Computed values

| compound | symmetry | case | functional | remark | result |
|---|---|---|---|---|---|
| CaMg2PAs | P3m1 | - | r²SCAN | - | Debye characteristic temperature from elastic data 452.1 K |
| MgZn$_4$SeTe$_4$ | No. 44 | - | GGA-PBEsol | - | calculated VBM–CBM gap 1.2 eV |
| Ca$_2$AgIn | No. 225 | - | HSE | - | lowest optical-branch frequency at the BZ center (negative for an imaginary mode) 50.93 cm⁻¹ |
| IrSnS | P21/c | - | GGA-PBEsol | doubtful | hole effective mass m$_h$* harmonically averaged over directions 0.360 m_e |
| Nb$_5$Co | No. 123 | - | HSEsol | - | mean density of states in a window of roughly ±0.4 eV centred on E$_F$ 0.789 states/eV per atom |
| ordered PbS$_{0.8}$Se$_{0.2}$ | No. 166 | - | PET-OMAD-S (machine-learned potential) | without LO-TO splitting | highest Γ-point phonon frequency 219 cm⁻¹ |
| BaHBrCl | No. 6 | (001)-plane biaxial strain: -0.5% | r2SCAN+D4 | without LO-TO splitting | highest Γ-point phonon frequency 4342 cm⁻¹ |
| Ti$_4$C$_3$N | No. 65 | - | r²SCAN | - | crystal density 5.036 g/cm3; mean nearest-neighbour distance 2.147 Å; a-axis lattice constant 6.089 Å; cell length b 8.599 Å; lattice constant c 3.042 Å; mean distance between the titanium site and the 6 closest atoms 2.151 Å |